{"formula": "La₃NiIr", "sg": "C2/m, #12", "xc": "DFT-r2SCAN", "permittivity at 633 nm (ε1)": 0.52, "permittivity at 633 nm (ε2)": 17}